Calculated properties

Calculations on La2Ag3Cu3Al4 (Amm2) with r2SCAN yield a DOS within ~0.4 eV of E_F of 0.421 states/eV per atom.
Calculations on trigonal AlB5N4P2 (P3m1) with PBE+D3(BJ) yield a DOS within ~0.4 eV of E_F of 0.118 states/eV per atom.